First-principles data

the aqueous cleavage of the Si-O bond of Si(OSiH3)2(OH)-OSiH3 (a cluster model of SiO2) by H2SO4, 3 further explicit waters, etchant at 1 mol/L, its parts already together, associative path | LC-ωPBE-D3(BJ)/SMD//B3LYP-D4 (remark: this method missed its lab check) | Gibbs energy change ΔG for forming the prereaction complex from the separated reactants at 25 °C 26.3 kJ/mol | first transition-state free energy with respect to infinitely separated reactants (silicon–oxygen bond formation and hydrogen transfer, 25 °C) 66.7 kJ/mol | ΔG(INT) vs. separated reactants (adduct, 25 °C) 67.7 kJ/mol | ΔG(separated reactants → product complex) at 25 °C 43.2 kJ/mol
P63mc 4H-SiC with 1.56% substitution of Si by Sb (7.6×10²⁰ cm⁻³), neutral dopant in a periodic supercell, hexagonal site with 4 C neighbors, undoped r2SCAN lattice parameters, 3m site symmetry, without SOC | TASK on r2SCAN geometries (remark: the same calculation in HSE06 missed its lab check; another form is close in energy, and other methods may prefer it) | optical effective mass of the undoped host in the rigid-band approximation at the same electron concentration 0.407 m₀ | unscreened Drude plasma frequency of the pure host with equivalent rigid-band electron doping 1.60 eV
clean a-Al2O3 slab, adsorbed atomic O, adsorption density 0.90 nm⁻² | r2SCAN on r2SCAN+rVV10 geometries (remark: one small patch, and a learned potential made the glass) | adsorbate-induced vacuum level shift relative to the adsorbate-free surface 0.33 eV
clean TiN(100), reaction [C2H3O2]* + Mo(NMe2)4 → NMe2* + [C2H3O2]Mo(NMe2)3* (Mo(NMe2)4 = tetrakis(dimethylamido)molybdenum) at a full inhibitor layer of acetic acid (bound by AcOH → C2H3O2* + ½ H2; 5.6 per nm²), lateral cell area 1.78 nm², under 10 Pa of gas | transition-state theory on rev-vdW-DF2//r2SCAN+rVV10 (remark: not checked against measurements; from a constrained structure, not a true saddle; its electronic state is in doubt; the final products' energy is unknown; with estimated vibrations) | log10 of the net turnover frequency in s⁻¹ at 150 °C, neglecting competing reactions -47.7 | log10 of the net turnover frequency in s⁻¹ at 250 °C, neglecting competing reactions -39.9 | log10 of the net turnover frequency in s⁻¹ at 350 °C, neglecting competing reactions -34.5
glassy InGaZnO4, O atom (bonded to 1 In, 1 Ga and 1 Zn; 2.95 Å from the defect) at an O vacancy holding one H (charge -1; as H on metal; the missing O was bonded to 2 Ga and 1 Zn; nearest metals Ga at 1.9 Å, Zn at 2.1 Å, Ga at 2.7 Å, Ga at 3.1 Å and Zn at 3.4 Å) | HSE06 on r2SCAN geometries (remark: such values missed their lab check; a learned potential made the glass; it may ionize in a larger cell; metals trap two of the electrons, and in HSE06 such forms are almost never as stable as charge +1) | ¹⁷O quadrupolar coupling constant C_Q 3.87 MHz
gaseous RuCp(SiH3)(CO)2, name: dicarbonyl(cyclopentadienyl)(silyl)ruthenium | ωB97M-V without VV10//ωB97X-D3(BJ) (remark: not checked against measurements) | rotationally averaged electronic polarisability in the static limit 21.1 Å³
adsorbed SiF4 on a hydroxylated rutile SnO2(110) slab with 4.7 terminal OH and 4.7 bridging OH per square nanometre, molecular adsorption, coverage 0.78 nm⁻² | rev-vdW-DF2//r2SCAN+rVV10 (remark: not checked against measurements; depends on the slab's thickness) | adsorption energy (negative if bound) -0.24 eV
Cu native-oxide surrogate, Cu2O(100) with 5.6 bridging OH per square nanometer, reaction C6H6N* + H* → aniline at a full inhibitor layer of aniline (bound by aniline + OH* → C6H6N* + H2O; 4.2 per nm²), supercell area of 1.43 nm² | transition-state theory on r2SCAN+rVV10 (remark: this method missed its lab check on layers' densities and losses; a higher saddle may lie on the way) | Arrhenius activation energy Ea,f of the forward step, T = 250 °C 1.34 eV | log10 of the forward-reaction A-factor (in 1/s) at 250 °C 13.0 | log10 of the forward reaction rate constant in s⁻¹, T = 250 °C 0.1